Simulation summary

| crystal | symmetry | theory | V/N [Å^3/atom] |
|---|---|---|---|
| V2ZnSn2 | P4/nmm | DFT-r2SCAN | 18.8 |
| MnRhIr | P4/mmm | DFT-r2SCAN | 13.7 |